cubic FeGaIrSc (space group F-43m)
functional: BEEF-vdW
near-Fermi-level density of states (DOS, window half-width ≈ 0.2 eV): 1.190 states/eV per atom
mean Fermi velocity ⟨vF⟩: 1.669 10⁵ m/s
spin polarization near EF: -83.59 %
G_Hill: 63.17 GPa
modulus of elasticity (Hill average): 167.1 GPa
C11: 215.0 GPa

La4AlGa3 (space group Cm), -2% biaxial strain in the (001) plane
functional: PBEsol
near-Fermi-level density of states (DOS, window half-width ≈ 0.2 eV): 0.941 states/eV per atom
E_strain: 5.940 meV per atom
mean in-plane normal stress in the tension-positive convention: -1.868 GPa

tetragonal Ir2Mg3Rh (space group P4/mmm)
functional: PBEsol
near-Fermi-level density of states (DOS, window half-width ≈ 0.2 eV): 0.770 states/eV per atom
G_Hill: 63.49 GPa
modulus of elasticity (Hill average): 166.4 GPa
C11: 188.8 GPa
C12: 123.8 GPa
C13: 125.9 GPa

PdSnTe4 (space group C2/m), on the lattice of PdSnSe4
functional: vdW-DF2
near-Fermi-level density of states (DOS, window half-width ≈ 0.2 eV): 0.510 states/eV per atom

orthorhombic HfPd5 (space group Cmmm)
functional: HSE06
near-Fermi-level density of states (DOS, window half-width ≈ 0.2 eV): 0.218 states/eV per atom

tetragonal Al3Co2Mo (space group P4/mmm)
functional: MS-PBEl
near-Fermi-level density of states (DOS, window half-width ≈ 0.2 eV): 0.678 states/eV per atom

hexagonal Mo3N4W (space group P-6m2), ε_[11-20] = +1.6%, uniaxial
functional: r2SCAN
near-Fermi-level density of states (DOS, window half-width ≈ 0.2 eV): 0.518 states/eV per atom
E_strain: 4.262 meV per atom
uniaxial stress (tension positive): 8.221 GPa

tetragonal PdPtRh8 (space group P4/m)
functional: LDA
near-Fermi-level density of states (DOS, window half-width ≈ 0.2 eV): 1.521 states/eV per atom

ZrMoRu (space group I4mm)
functional: WC
near-Fermi-level density of states (DOS, window half-width ≈ 0.2 eV): 1.011 states/eV per atom
mean Fermi velocity ⟨vF⟩: 3.264 10⁵ m/s

tetragonal GaPt2Sc (space group I-4m2)
functional: HSE06
near-Fermi-level density of states (DOS, window half-width ≈ 0.2 eV): 0.247 states/eV per atom
mean Fermi velocity ⟨vF⟩: 8.462 10⁵ m/s

tetragonal Au2CuS4Sb (space group I-42m)
functional: HSE06
near-Fermi-level density of states (DOS, window half-width ≈ 0.2 eV): 0.022 states/eV per atom

orthorhombic Ba2Pd3 (space group Immm)
functional: PBEsol+SOC
near-Fermi-level density of states (DOS, window half-width ≈ 0.2 eV): 0.336 states/eV per atom

tetragonal IrMo2Si3 (space group P4/mmm)
functional: LAK
near-Fermi-level density of states (DOS, window half-width ≈ 0.2 eV): 0.578 states/eV per atom

rhombohedral Mo2V3 (space group R-3m), ε_[0001] = -2.25%, uniaxial
functional: r2SCAN+SOC
near-Fermi-level density of states (DOS, window half-width ≈ 0.2 eV): 0.956 states/eV per atom
E_strain: 3.264 meV per atom
uniaxial stress (tension positive): -2.471 GPa

orthorhombic PbSc (space group Cmcm)
functional: TM
near-Fermi-level density of states (DOS, window half-width ≈ 0.2 eV): 0.621 states/eV per atom
mean Fermi velocity ⟨vF⟩: 4.197 10⁵ m/s

hexagonal CdInSb (space group P6_3mc)
functional: HSE06
remark: doubtful
near-Fermi-level density of states (DOS, window half-width ≈ 0.2 eV): 0.384 states/eV per atom

tetragonal CuRuSnTi (space group I-4m2), lattice parameters set to TiRuIrSn values
functional: OFR2
near-Fermi-level density of states (DOS, window half-width ≈ 0.2 eV): 0.977 states/eV per atom
mean Fermi velocity ⟨vF⟩: 1.794 10⁵ m/s

tetragonal AlPd4Zn3 (space group I4/mmm)
functional: HSE06
near-Fermi-level density of states (DOS, window half-width ≈ 0.2 eV): 0.268 states/eV per atom

orthorhombic Ir3Ru (space group Pmmm)
functional: HSE06
near-Fermi-level density of states (DOS, window half-width ≈ 0.2 eV): 0.650 states/eV per atom

rhombohedral AsGa4PSb2 (space group R3m), at 3 GPa
functional: optB88-vdW
near-Fermi-level density of states (DOS, window half-width ≈ 0.2 eV): 0.033 states/eV per atom

monoclinic NRuW (space group P2/m)
functional: PBEsol
near-Fermi-level density of states (DOS, window half-width ≈ 0.2 eV): 0.513 states/eV per atom
G_Hill: 148.5 GPa
modulus of elasticity (Hill average): 390.1 GPa
direction-averaged ωp: 4.379 eV
mean ρ0 × λ over crystal directions: 11.37 10⁻¹⁶ Ω m²
Poisson's ratio from the Hill-averaged bulk and shear moduli: 0.313

Ta2NbRu (space group P4/mmm), -1.5% biaxial strain in the (100) plane
functional: HSE06
near-Fermi-level density of states (DOS, window half-width ≈ 0.2 eV): 0.392 states/eV per atom
mean Fermi velocity ⟨vF⟩: 6.690 10⁵ m/s
E_strain: 9.185 meV per atom
mean in-plane normal stress in the tension-positive convention: -5.992 GPa

cubic CaCu5 (space group F-43m)
functional: rSCAN
near-Fermi-level density of states (DOS, window half-width ≈ 0.2 eV): 0.482 states/eV per atom

cubic AlAu2Y (space group Fm-3m)
functional: HSE06
near-Fermi-level density of states (DOS, window half-width ≈ 0.2 eV): 0.339 states/eV per atom

orthorhombic Rh5W3 (space group Amm2), at 4.5 GPa
functional: LDA
near-Fermi-level density of states (DOS, window half-width ≈ 0.2 eV): 0.787 states/eV per atom

tetragonal GaSnV4 (space group P4/mmm), lattice parameters set to V4GaGe values
functional: HSE06
near-Fermi-level density of states (DOS, window half-width ≈ 0.2 eV): 0.369 states/eV per atom

hexagonal GePdTa (space group P6_3mc)
functional: optB86b-vdW
near-Fermi-level density of states (DOS, window half-width ≈ 0.2 eV): 0.688 states/eV per atom

tetragonal CuFePd2 (space group P4/mmm), uniaxially strained by +1.5% along [001], zero transverse strain
functional: optPBE-vdW
near-Fermi-level density of states (DOS, window half-width ≈ 0.2 eV): 0.719 states/eV per atom
mean Fermi velocity ⟨vF⟩: 4.240 10⁵ m/s
spin polarization near EF: -56.04 %
maximum spin magnetic moment on a single atom: 3.021 μ_B
E_strain: 1.618 meV per atom
uniaxial stress (tension positive): 2.587 GPa

rhombohedral AuCa2Pd3 (space group R-3m)
functional: r2SCAN
near-Fermi-level density of states (DOS, window half-width ≈ 0.2 eV): 0.400 states/eV per atom
direction-averaged ωp: 4.258 eV
unscreened plasma energy in the basal plane: 3.890 eV
Drude plasma frequency for light polarized along c: 4.912 eV
mean ρ0 × λ over crystal directions: 17.42 10⁻¹⁶ Ω m²
ρ0λ within the basal plane: 20.11 10⁻¹⁶ Ω m²

Ag2In2Se3S (space group Pm), +1% uniaxial strain along [010]
functional: LAK
near-Fermi-level density of states (DOS, window half-width ≈ 0.2 eV): 0.033 states/eV per atom

CrGa2O4 (space group P-3m1)
functional: rVV10+SOC
near-Fermi-level density of states (DOS, window half-width ≈ 0.2 eV): 0.330 states/eV per atom
maximum spin magnetic moment on a single atom: 3.141 μ_B
highest atom-resolved orbital moment mL in absolute value: 0.033 μ_B

Y2TiInN (space group P4/mmm)
functional: HSE06
near-Fermi-level density of states (DOS, window half-width ≈ 0.2 eV): 0.270 states/eV per atom
spin polarization near EF: 23.22 %
maximum spin magnetic moment on a single atom: 0.991 μ_B